Hf2ZrVO8 (space group Pmm2)
functional: GGA-PBE
enthalpy of formation: -3.1 eV atom⁻¹

orthorhombic Ni5CoPdMn (space group Pmm2)
functional: LAK
remark: doubtful: it includes the strain energy of another functional's geometry
enthalpy of formation: 0.0 eV atom⁻¹